DFT results

compound  space group  case  method  result
VP2 (vanadium diphosphide)  C2/m, monoclinic  -  BEEF-vdW  density of states within about 0.2 eV of the Fermi level 0.158 states/eV per atom
TaF4  I4/mmm  -2% biaxial strain in the (001) plane  rVV10  density of states within about 0.2 eV of the Fermi level 0.593 states/eV per atom; energy relative to the unstrained cell 11.00 meV/atom; mean in-plane stress, positive in tension -7.225 GPa
NiSc2Mg2  I4/mmm, tetragonal  -  PBEsol  density of states within about 0.2 eV of the Fermi level 0.559 states/eV per atom; shear modulus (Hill average) 34.66 GPa; Young's modulus (Hill average) 87.27 GPa; elastic constant C11 134.2 GPa; elastic constant C12 21.94 GPa; elastic constant C13 44.66 GPa
Pd5Ti3  P4/mmm, tetragonal  (001) biaxial strain, ε = -1.5%  HSE06  density of states within about 0.2 eV of the Fermi level 0.420 states/eV per atom; energy relative to the unstrained cell 5.542 meV/atom; mean in-plane stress, positive in tension -3.880 GPa
Y3C  Immm  -  PBEsol+SOC  density of states within about 0.2 eV of the Fermi level 1.314 states/eV per atom
Co2C (dicobalt carbide)  Pnnm, orthorhombic  under uniaxial strain of +2.4% in the [100] direction, other dimensions fixed  r2SCAN  density of states within about 0.2 eV of the Fermi level 0.970 states/eV per atom; energy relative to the unstrained cell 5.917 meV/atom; uniaxial stress, positive in tension 8.509 GPa
VTi2Si3  Amm2, orthorhombic  -  r²SCAN+D3(BJ)-ATM  density of states within about 0.2 eV of the Fermi level 0.545 states/eV per atom
AlGa2MgLa  I-4m2, tetragonal  -  HSE06  density of states within about 0.2 eV of the Fermi level 0.417 states/eV per atom
ZnNiPtMg  I-4m2, tetragonal  -  rSCAN  density of states within about 0.2 eV of the Fermi level 0.277 states/eV per atom; mean Fermi velocity 8.486 10⁵ m/s
Nb4C2PS  P-6m2, hexagonal  -  r²SCAN+SOC  density of states within about 0.2 eV of the Fermi level 0.387 states/eV per atom
Ga2Cu2MgSr  P-3m1, trigonal  keeping the SrMgAu2Ga2 lattice  r2SCAN  density of states within about 0.2 eV of the Fermi level 0.351 states/eV per atom; Drude plasma energy (mean over directions) 4.945 eV; Drude plasma energy (in the basal plane) 5.920 eV; Drude plasma energy (along c) 1.804 eV; resistivity times mean free path, ρλ (mean over directions) 15.89 10⁻¹⁶ Ω m²; resistivity times mean free path, ρλ (in the basal plane) 11.47 10⁻¹⁶ Ω m²
C11b AlCr2  I4/mmm, tetragonal  (110) biaxial strain, ε = +1.6%  MS2  density of states within about 0.2 eV of the Fermi level 0.701 states/eV per atom; mean Fermi velocity 3.345 10⁵ m/s; energy relative to the unstrained cell 7.598 meV/atom; mean in-plane stress, positive in tension 6.057 GPa